Computed values

Task: estimate the DFT-HSE06 result for MoSi2C3 in Cmc21.
Answer: calculated band gap 0.00 eV

Task: estimate the M05-2X result for Al2Se5 in C2/m (under 1.5 GPa pressure).
Answer: calculated band gap 4.17 eV

Q: What does DFT-HSE06 give for gamma-iron disilicide ((111) biaxial strain, ε = +1%)?
A: The calculated band gap is 0.00 eV.
As measured, unstrained FeSi2 (Cmce) has a band gap of 0.88 eV (thermal gap extrapolated to 0 K, intrinsic resistivity).

Task: estimate the DFT-PBEsol result for Co6Sn5Al in Cmmm (on the lattice of Co6Ga5Al).
Answer: calculated band gap 0.00 eV

Task: estimate the mTASK result for μ-Nb7Co6 (+1.5% [11-20] uniaxial strain).
Answer: calculated band gap 0.00 eV

Q: What does DFT-r2SCAN give for BaNiPb2 in Cmcm?
A: The calculated band gap is 0.00 eV.

Q: What does vdW-DF-cx give for TaLi5Zn4 in P4/mmm?
A: The calculated band gap is 0.00 eV.

Task: estimate the DD-RSH-CAM result for 2H-strontium nickelate ((11-20) biaxial strain, ε = +2.4%).
Answer: calculated band gap 4.02 eV

Task: estimate the DFT-r2SCAN result for Ta5W3 in P4/mmm.
Answer: calculated band gap 0.00 eV

Task: estimate the GLLB-SC result for beta-krypton difluoride (under 3 GPa pressure).
Answer: calculated band gap 5.07 eV

Task: estimate the DFT-HSE06 result for Ba2ScFeO6 in P4/mmm (parallel magnetic moments).
Answer: calculated band gap 0.00 eV

Q: What does vdW-DF2 give for HfZr3N4 in C2/m (-1.5% [100] uniaxial strain)?
A: The calculated band gap is 0.00 eV.

Q: What does PBEsol+DMFT give for Pt2FePd in Imm2 (lattice parameters set to Pt2FeCo values)?
A: The calculated band gap is 0.00 eV.

Q: What does DFT-PBEsol give for MgCdS2 in P-3m1?
A: The calculated band gap is 1.36 eV.

Task: estimate the DFT-HSE06 result for KPF6 (potassium hexafluorophosphate) in R-3 ([0001]–[11-20] shear strain: +5.4%).
Answer: calculated band gap 9.73 eV

Q: What does DFT-HSE06 give for CeCuHf2N4 in Cmcm?
A: The calculated band gap is 0.00 eV.

Task: estimate the DFT-PBEsol result for Fe3PtPd2Ni2 in Amm2 ((010) biaxial strain, ε = +0.5%).
Answer: calculated band gap 0.00 eV

Q: What does HSE06@PBE give for orthorhombic beryllium silicon nitride?
A: The calculated band gap is 6.51 eV.

Task: estimate the PBEsol+SOC result for MnLi2SiTe4 in I-42m (remark: doubtful: the gap is so narrow that the bands may be crossed or inverted).
Answer: calculated band gap 0.14 eV

Task: estimate the DFT-HSE06 result for Au5AgSb in P4/mmm.
Answer: calculated band gap 0.00 eV

Q: What does evGW0@r²SCAN give for NaHCl2 in Pnnm?
A: The calculated band gap is 8.94 eV.

Q: What does SG4 give for Sc5PSe4 in I4/m (under 4 GPa pressure)?
A: The calculated band gap is 0.00 eV.

Task: estimate the PBEsol+DMFT result for ScWRu in Imma.
Answer: calculated band gap 0.00 eV

Task: estimate the DFT-r2SCAN result for Cu5AuAg2In6Sn2 in Fmm2 ((010) biaxial strain, ε = +1.2%).
Answer: calculated band gap 0.00 eV